Computed values

At the r2SCAN+rVV10 level, Im-3m Nb(110) on Pnma YScO3(100), fit 2 (remark: this method failed a lab check: work of separation) shows a work of separation W_sep of 2.16 J/m2.